First-principles data

DD-RSH-CAM run on MgZn7Se8 (space group F-43m), interstitial Au, an ordered alloy finished: nearest-neighbour Au–Se distance, charge state +1 = 2.41 Å, nearest-neighbour Au–Zn distance, charge state 0 = 2.53 Å, nearest-neighbour Au–Zn distance, charge state -1 = 2.46 Å
HSE06 hybrid DFT run on rhombohedral bismuth(III) selenide, Au in an interstitial position finished: nearest-neighbour Au–Se distance, charge state +3 = 2.40 Å, nearest-neighbour Au–Se distance, charge state +1 = 2.45 Å